Calculated properties

interstitial-type H defect near the boundary of non-crystalline HfO$_{2}$ on non-crystalline SiO$_{2}$ (depth of 0.8 Å in amorphous HfO$_{2}$ from interface 1, 1 O neighbor(s) in charge state +1, 2 Hf neighbor(s) in charge state -1) was studied in HSE06 (remark: one site in one model; this method missed its lab check; includes rebonding), where its mass-weighted displacement ΔQ between the charge states (+1/-1) equals 18.9 amu^½ Å.

Cu on Si's site in zinc-blende SiGe (space group F-43m) (an ordered alloy, net spin 1 μB at charge -2 and 0 μB at charge -3) was studied in HISS, where its mass-weighted displacement ΔQ between the charge states (-2/-3) equals 2.11 amu^½ Å and its largest displacement of an atom between the charge states (-2/-3) equals 0.09 Å.

B$_{Si}$–C$_{Si}$ in β-Si$_{3}$N$_{4}$ (space group P6$_{3}$/m) (overall spin moment 1 μB when the defect charge is -2, 0 μB when it is -3) was studied in HSE06 (remark: the pair isn't bound at some charges), where its mass-weighted displacement ΔQ between the charge states (-2/-3) equals 3.51 amu^½ Å and its largest displacement of an atom between the charge states (-2/-3) equals 0.76 Å.

Ir$_{Zr}$ in monoclinic ZrO$_{2}$ (overall spin moment 1 μB when the defect charge is -4, 0 μB when it is -5) was studied in HISS (remark: it has rearranged away from the named sites; one charge is never the lowest (negative U)), where its mass-weighted displacement ΔQ between the charge states (-4/-5) equals 3.31 amu^½ Å and its largest displacement of an atom between the charge states (-4/-5) equals 0.16 Å.